Calculated properties

amorphous InGaZnO4 (cooled at 3 K/ps), Ga atom (bonded to 5 O; 3.95 Å from the defect) at an O vacancy (charge +2; the missing O was bonded to 1 In, 1 Ga and 1 Zn; nearest metals Zn at 2.3 Å, Zn at 2.8 Å, Ga at 3.0 Å, Ga at 3.0 Å and In at 3.2 Å)
functional: LAK on r²SCAN geometries
remark: such values missed their lab check; a learned potential made the glass
gallium-71 quadrupolar coupling C_Q: -12.2 MHz

niobium disilicide (P6₄22, no. 181), (112̄1) slab, outer planes as cut: NbSi2/Si/NbSi/Si at depths of 0.0/0.3/0.4/1.8 Å
functional: rev-vdW-DF2
remark: not checked against measurements
electron work function: 4.5 eV
experimental value: NbSi2 (P6222): work function = 4.2 eV

amorphous H₁₂Si₁₀₈ (a-Si:H, 10 at.% H), reaction Si-Si + H2O → Si-OH + H-Si of one molecule with one Si-Si bond, at one 2.35 Å bond picked as typical, with the attacked Si bonded to 4 Si, and the leaving Si to 4 Si at angles of 98°, 100° and 102° to the bond, in the product
functional: r²SCAN+rVV10
remark: a learned potential made the glass
q_Bader(attacked Si): 0.49 e
net Bader charge on the departing Si: 0.75 e
q_Bader(O of the molecule): -1.46 e
AIM charge on the hydrogen atom being transferred: -0.63 e

SiMe3Cl adsorbed on bare α-MoO3(010), coverage 0.77 per nm², intact
functional: HSE06-D3//r²SCAN+rVV10
remark: not checked against measurements; at best metastable, as a reacted form is lower in r2SCAN+rVV10
adsorption energy, defined as E(adsorbate/surface) − E(surface) − E(free adsorbate): -0.40 eV

copper (Fm3̄m, no. 225), (430) slab, unreconstructed, vicinal to (110)
functional: LDA on rescaled PBEsol geometries
remark: not checked against measurements
electron work function: 4.7 eV
experimental value: Cu (Fm-3m): work function = 4.7 eV (photoelectric)

Si₃N₄ glass, reaction Si-N + NH3 → Si-NH2 + H-N of one molecule with one Si-N bond, lowest found in a search over such bonds
functional: r²SCAN+rVV10
remark: this method missed its lab check on reaction energies; a learned potential made the glass; the attacked bond doesn't fully break
E(product) − E(empty glass) − E(free molecule): -0.29 eV

hydroxylated anatase TiO₂ (001) facet with 4.7 singly coordinated OH groups per nm², C atom (in C9H21O6Ti; bonded to 3 H and C; one of 6 alike) of the adsorbed product of the step O-Ti(OiPr)3* + O3 → O-Ti(OiPr)2(OCMe2-OOOH)* (earlier: Ti(OiPr)4 binds at O-H and loses OiPr as iPrOH), coverage 0.78 per nm²
functional: HSE06 ΔSCF on r²SCAN+rVV10 geometries
remark: its lab check passed, but had no case like this; the real surface's full reconstruction is left out; the product may have lower forms
C 1s core-electron binding energy (CEBE) from the adsorbate-free substrate's vacuum level on a scale anchored to one measured line: 289.95 eV

the gas-phase dissociation InBr3(NHMe2) → InBr2(NHMe2) + Br
functional: r²SCAN-D4//ωB97X-D3(BJ)
remark: not checked against measurements
BDE(0 K): 3.47 eV

alpha-quartz SiO2 (P3221), C on O's site next to Mg on Si's site, charge -1, spin 1/2, about C1 symmetry, nucleus: O with 1 C at 1.40 Å and 1 Si at 1.60 Å, 1.4 Å from the atom with the most spin
functional: hybrid DFT (HSE06)
p-projected spin magnetization within the atom's PAW sphere: 0.066 electrons

reaction MoOCl4(g) + 5 SiH3Cl(g) → MoSi2(s) + 2 SiCl2(g) + SiO(g) + 5 H2(g) + 5 HCl(g)
functional: r²SCAN+rVV10//rev-vdW-DF2
remark: this method missed its lab check, putting depositions too far uphill
electronic contribution to the reaction energy: 4.72 eV
Gibbs reaction energy at 200 °C, all gases at 1 bar each: 0.27 eV
Gibbs reaction energy at 300 °C, all gases at 1 bar each: -0.58 eV
Gibbs reaction energy at 400 °C, all gases at 1 bar each: -1.44 eV

[VCl(H₂O)₅]²⁺(aq) ⇌ [VCl(OH)(H₂O)₄]⁺(aq) + H⁺(aq)
functional: r²SCAN-D4/SMD//B3LYP-D4 with no outer waters and a literature proton hydration energy
remark: the same calculation in ωB97M-V/SMD missed its lab check; the method's mean absolute error on like measurements is 4.0 log units
negative base-10 logarithm of the acid dissociation constant at 25 °C: -4.2

tetragonal (P42/nmc) Hf0.5Zr0.5O2 with Sr on 6.25% of the cation sites and compensating vacancies on 3.12% of the O sites, clamped to the polar phase's (111) plane at -2% biaxial strain, in its own lowest orientation, one quasi-random Hf15Zr15Sr2O62 cell
functional: r²SCAN+rVV10
remark: the tetragonal cell is distorted, and is tetragonal only on average
effective coordination number (ECN) of O: 3.4
mean interatomic distance from O to its bonded neighbors: 2.140 Å

gas-phase reaction TaF4(NH2) → TaF4 + NH2
functional: ωB97M-V//PBE0-D3(BJ)
remark: not checked against measurements
bond dissociation enthalpy at 298 K: 406.6 kJ mol⁻¹
reaction free energy at 298 K and 1 bar: 357 kJ mol⁻¹
reaction free energy at 500 K and 1 bar: 323 kJ mol⁻¹
reaction free energy at 700 K and 1 bar: 290 kJ mol⁻¹

the gas-phase dissociative electron attachment e⁻ + V(NMe2) → V + NMe2⁻
functional: PBE0-D3(BJ)//ωB97X-D3(BJ)
remark: not checked against measurements; a ground state's spin is unsure
thermochemical reaction threshold ΔE(0 K): 2.90 eV

the aqueous cleavage of the Sc-N bond of Sc(OH)2(H2O)-NHSc(OH)2(H2O) (a cluster model of ScN) by HF with H3O⁺, 3 further explicit waters, etchant at 1 mol/L, its parts already together, a path on which the metal first binds the new group
functional: PBE0-D3(BJ)/SMD//B3LYP-D4
remark: this method missed its lab check; rough, as its top isn't a saddle; the metal has fewer neighbors than in many solids, so may react far more easily than its film; the metal may hold too few waters; ωB97M-V's barriers on metals are below measured ones; forms with a further bridge, which can be much lower, were left out
effective activation Gibbs energy at 25 °C (maximum rise above the lowest preceding minimum, reactants included): 62.9 kJ mol⁻¹
log10 k (Eyring, per bond, k in s⁻¹, 25 °C, 1 M preassociated etchant): 1.8

dissociative attachment process e + RuH₂(CO)₂ → H + RuH(CO)₂⁻ in the gas phase
functional: ωB97M-V//ωB97X-D3(BJ)
remark: not checked against measurements
thermochemical reaction threshold ΔE(0 K): 1.37 eV

clean α-Al₂O₃(0001) surface, surface O atom (bonded to 3 Al, and to Zr of the adsorbate; 0.1 Å below the adsorbate-free surface's top heavy atom; one of 3 alike) beside intact adsorbed Zr(NMe2)4, coverage 0.73 per nm²
functional: PBEsol ΔSCF on r²SCAN+rVV10 geometries
remark: its lab check passed, but had no case like this
O 1s core-electron binding energy (CEBE) from the adsorbate-free substrate's vacuum level on a scale anchored to one measured line: 535.79 eV
O 1s core-level shift with respect to the substrate line: 0.33 eV

HNEt2 adsorbed on bare monoclinic ZrO2(-111), coverage 0.75 per nm², intact
functional: RPBE-D3//r²SCAN+rVV10
adsorption energy, defined as E(adsorbate/surface) − E(surface) − E(free adsorbate): -1.38 eV

gas-phase reaction e + Ni(OH) → Ni⁺ + OH + 2e
functional: B2GP-PLYP-D3(BJ)//ωB97X-D3(BJ)
remark: not checked against measurements; the double hybrid and the other functionals disagree; spin-contaminated; an electronic state is unsure
thermochemical reaction threshold ΔE(0 K): 10.19 eV

neutral O atom interacting with a neutral Mo atom in vacuum, lowest electronic state found, spin-unrestricted
functional: scalar-relativistic r²SCAN
⟨S²⟩(R = 0.15 Å): 2.00
⟨S²⟩(R = 0.2 Å): 0.00
⟨S²⟩(R = 0.25 Å): 0.00
⟨S²⟩(R = 0.3 Å): 0.00
⟨S²⟩(R = 0.35 Å): 0.00
⟨S²⟩(R = 0.4 Å): 0.00

rutile GeO2 (P42/mnm), vacancy of Ge, charge -4, atom: O with 2 Ge at 1.75 to 1.76 Å, 2.0 Å from the defect
functional: DFT (r2SCAN)
ground-state q_Bader(O): -1.27 e
O Bader charge variation ΔQ with respect to the perfect lattice: 0.02 e

Zn-decorated (101̄3)[12̄10] symmetric tilt grain boundary in hcp Ru, substituting for Ru, 1.5 solute atoms per nm²
functional: DFT (r2SCAN)
minimum Zn-Ru internuclear distance: 2.52 Å
net atomic charge of the Zn solute from Bader analysis: 0.28 e
increase in normal expansion over the pure, solute-free grain boundary: 0.00 Å

aqueous half-reaction [IrCl5(H2O)]⁻ + e⁻ ⇌ [IrCl5(H2O)]²⁻
functional: LC-ωPBE-D3(BJ)/SMD//B3LYP-D4 with no outer waters and a literature proton hydration energy
remark: the same calculation in ωB97M-V/SMD missed its lab check; the method's mean absolute error on like measurements is 0.44 V
standard redox potential (vs. SHE): 1.01 V

bare Si(100), with buckled dimers (p(2×2)), S atom (in OS; bonded to O, and to Si of the surface) of reacted SOCl2 (split into OS (on Si) and 2 × Cl (on Si)), coverage 0.85 per nm²
functional: HSE06 ΔSCF on r²SCAN+rVV10 geometries
remark: its lab check passed, but had no case like this; other products may be lower; less sure, as electrons probably drifted into a level that the hole pulls down
S 2p3/2 core-electron binding energy (CEBE) from the adsorbate-free substrate's vacuum level on a scale anchored to one measured line: 167.83 eV

neutral O atom interacting with a neutral Se atom in vacuum, lowest electronic state found, head-on collision, by centre-of-mass energy
functional: scalar-relativistic PBE0
remark: not checked against measurements
r_min at 1 eV: 1.286 Å
r_min at 3 eV: 1.247 Å
r_min at 10 eV: 1.155 Å
r_min at 30 eV: 1.019 Å
r_min at 100 eV: 0.824 Å
r_min at 300 eV: 0.613 Å

gas-phase reaction SnCl3(NEt2) → SnCl2(NEt2) + Cl
functional: a collision-limit estimate on CCSD(T)//PBE0-D3(BJ)
remark: not checked against measurements
log10 of an upper bound on the high-pressure rate constant in s⁻¹ at 200 °C: -18.2
log10 of an upper bound on the high-pressure rate constant in s⁻¹ at 300 °C: -12.0
log10 of an upper bound on the high-pressure rate constant in s⁻¹ at 400 °C: -7.6

Si₃Ge:Sb (P-4m2, 4.17% of Si sites, [Sb] = 1.5×10²¹ cm⁻³), ordered alloy, periodic array of neutral dopants, site beside 2 Si and 2 Ge, at the undoped r2SCAN lattice, site symmetry mm2, no spin-orbit coupling
functional: DFT (r2SCAN)
remark: the same calculation in HSE06 missed its lab check; another form is close in energy, and other methods may prefer it; the sampled k-points may miss some valleys
electron optical mass in the jellium-doped pure host at equal carrier density: 0.461 m_e
unscreened ħω_p (undoped host, same electron count, jellium background): 2.12 eV

the reaction Ir(acac)3* → Ir(CH3C(O)CC(CH3)O)(acac)2* + H* on Ir(111) precovered with 23.6 B per nm², 1.61 nm² cell, acac: acetylacetonate
functional: rev-vdW-DF2
remark: this method missed its lab check on clean surfaces' barriers; the search may have missed a lower arrangement of the layer; the clean surface's cell may differ in width
difference in gas-referenced transition-state energy between the covered and clean surfaces (covered − clean): 1.55 eV

reaction Ta((CH3)3CN)(NH3)* → Ta((CH3)3CN)* + NH3* on N-terminated ε-TaN(10-11)
functional: RPBE//rev-vdW-DF2
remark: this method puts whole depositions too far uphill
reaction energy for separately adsorbed reactants and products: -0.24 eV

aminated monoclinic HfO2(001), with 3.8 bridging NH2 and 3.8 bridging OH per nm², after replacing 0.9 NH2 per nm² by Br, 1.05 nm² cell
functional: r²SCAN+rVV10
remark: a rebuilt layer, which a real surface needn't reach; the starting surface has a lower form
number of broken back bonds per cell: 2

decomposition of adsorbed C5H5 to adsorbed cyclo[CCHCHCHCH] and adsorbed H over Al/Ir-terminated IrAl(110)
functional: optB88-vdW//rev-vdW-DF2
remark: the same calculation in rev-vdW-DF2 missed its lab check
transition-state energy relative to the adsorbed reactant: 0.92 eV

unimolecular dissociation pathway TaO₂(OH)⁻ → OH⁻ + TaO₂ in vacuum
functional: ωB97M-V//ωB97X-D3(BJ)
remark: not checked against measurements
energy change on dissociation at 0 K: 5.66 eV